First-principles data

DFT (r2SCAN) gives a Zn atom (neighbours O at 1.97, 1.99, 2.01, 2.09 and 2.30 Å; nearest metal Ga at 2.95 Å; 2.18 Å from the defect) at interstitial H (charge +1; as a hydroxyl; nearest metals Zn at 2.2 Å, Zn at 2.4 Å, Zn at 2.7 Å, In at 2.7 Å and In at 2.9 Å) in amorphous form of InGaZnO4 (remark: such values missed their lab check; a learned potential made the glass) a quadrupole coupling C_Q of ⁶⁷Zn of 20.3 MHz and a field-gradient asymmetry η of 0.36.
CCSD(T)//ωB97X-D3(BJ) predicts that dissociative electron attachment to gas-phase TiF3(NH2) forming NH2⁻ and TiF3 (remark: not checked against measurements) has a thermochemical threshold energy at 0 K of 2.90 eV.
transition-state theory on optB88-vdW//r²SCAN+rVV10 predicts that the reaction Cu(hfac)2 → Cu(hfac)* + hfac* (Cu(hfac)2 = bis(hexafluoroacetylacetonato)copper) on bare Cu(111) surface (at a gas pressure of 10 Pa, in a 1.48 nm² simulation cell) (remark: r2SCAN+rVV10 missed its lab check on sticking probabilities; a lower, reacted state exists; the adsorbed molecule has a nearly broken bond; the product can fall back, so it assumes a further step that takes 1 s) has a log10 of the net rate per site in s⁻¹, ignoring competing reactions (150 °C) of 1.4, a log10 of the net rate per site in s⁻¹, ignoring competing reactions (250 °C) of 1.0, a log10 of the net rate per site in s⁻¹, ignoring competing reactions (350 °C) of 0.6 and a log10 of the net rate per site in s⁻¹, ignoring competing reactions (450 °C) of -0.1.
B3LYP-D4/C-PCM with no outer waters predicts that [Hf(C6H4O2)(OH)2(H2O)2] in water (distorted octahedral, singlet, ligand bound by 2 phenolic O; ligand, in any protonation state: catecholate) has a shortest bond length from Hf to the ligand's phenolic O of 2.082 Å, a longest bond length from Hf to the ligand's phenolic O of 2.112 Å, a shortest bond length from Hf to hydroxide of 2.004 Å, a longest bond length from Hf to hydroxide of 2.009 Å, a shortest bond length from Hf to water of 2.273 Å and a longest bond length from Hf to water of 2.315 Å.
HSE06-D3(BJ)//r²SCAN+rVV10 predicts that the reaction O-H* + AsH3 → O-AsH2* + H2 on amorphous Al2O3 surface bearing 7.2 OH groups per nm² (1.11 nm² supercell) (remark: not checked against measurements; a product has no bond to the surface, and might desorb; includes a surface proton's move; one patch of a glass that a learned potential made; the slab has a lower form) has a reaction energy (from the separated reactants to the adsorbed products) of 0.44 eV, a reaction energy (from the separated reactants to the separated products) of 0.59 eV, a reaction energy (from the separated reactants to the separated products, with the surface annealed) of 0.27 eV and a desorption energy of the gaseous product of 0.15 eV.
hybrid DFT (HSE06) gives As substituting for N in β-Si3N4 (charge -1, spin 1/2, on the N site with 3 Si at a mean 1.74 Å, about C1 symmetry, nucleus: As with 3 Si at 2.15 to 2.25 Å, part of the defect, 2.25 Å from the atom with the most spin) (remark: this charge is never the stable one; the isotropic part lacks core polarization; in a test radical the isotropic part was over 25% off the all-electron value) an isotropic ⁷⁵As hyperfine coupling a of 11.1 MHz and an axial ⁷⁵As hyperfine coupling b (A∥ = a + 2b) of 2.14 MHz.
transition-state theory on r²SCAN+rVV10 gives the reaction [C5HF6O2]* + Ru(EtCp)2 → EtCp* + [C5HF6O2]Ru(EtCp)* (Ru(EtCp)2 = bis(ethylcyclopentadienyl)ruthenium) at a full inhibitor layer of hexafluoroacetylacetone (enol) (bound by Hhfac → C5HO2F6* + ½ H2; 2.5 per nm²) on bare Ru(0001) surface (at a gas pressure of 10 Pa, in a 1.57 nm² simulation cell) (remark: not checked against measurements; from a constrained structure, not a true saddle; with estimated vibrations) a log10 of the prefactor of the reaction from the adsorbed state in s⁻¹ (250 °C) of 12.8 and a log10 of the rate constant of the reaction from the adsorbed state in s⁻¹ (250 °C) of -46.4.
rev-vdW-DF2 gives a 5-layer stack of MoS2 in AbA BcB AbA BcB CaC stacking (stacking notation starts at the bottom, capitals mark anions) (remark: not checked against measurements) a valence band maximum relative to the vacuum above of -5.606 eV and a conduction band minimum relative to the vacuum above of -4.660 eV.
B3LYP-D4/C-PCM predicts that neutral Si–Ge bond hydrolysis in Si(SiH3)2(OH)–GeH3 (SiGe cluster model) in water (direct reaction in pure water with 3 more waters included explicitly, no intermediate adduct) (remark: this method missed its lab check; ωB97M-V's barriers for Ge and SiGe are far above those from measured etch rates) has a Gibbs energy rise at 25 °C (between the two points that set ωB97M-V's barrier) of 76.2 kJ/mol.
TASK gives an interstitial H atom near the interface of a Si3N4 layer on Si(001) (on the a-Si3N4 side, 1.3 Å from interface 2, bonds: 1 N at charge +1, 1 Si at charge -1) (remark: one site in one model; one charge is only metastable; a lower state of another sort isn't counted; the defect moves or rebonds away from this site; the same calculation in HSE06 missed its lab check) a transition level above valence band of Si (+1/0) of 2.30 eV.
PBE0-D3(BJ)/SMD//B3LYP-D4 with no outer waters predicts that the aqueous reaction of [Cu(H2O)4]⁺ with C3H4N2 to form [Cu(C3H4N2)(H2O)2]⁺ and 2 H2O (ligand, in any protonation state: imidazole) (remark: the same calculation in ωB97M-V/SMD missed its lab check; the method's mean absolute error on like measurements is 8.8 log units) has a log10 of the binding constant at 25 °C of 8.3.
r²SCAN with HSE06 band edges gives Rh on Ti's site in tetragonal BaTiO3 (P4mm) (in the growth that favours it most, with chemical potentials relative to the elements of -0.9 eV for Rh and -8.58 eV for Ti) (remark: the perfect host is probably unstable at 0 K; a lower state may be missing; not checked against measurements) a formation energy with Fermi level at valence band top (charge +3) of -1.56 eV.